Simulation summary

With r2SCAN+rVV10, we obtain for AmAtF in P4/nmm an atomic volume of 27.4 Å3/atom.